Compound	Symmetry	Method	Electronic permittivity	Lowest optical vibration [cm⁻¹]	Highest vibration at Γ, with the longitudinal shift [cm⁻¹]	Polar coupling factor 1/ε∞ − 1/ε0
Na2Ca(CO3)2	P1	DFT-r2SCAN	2.40	80	1588	0.279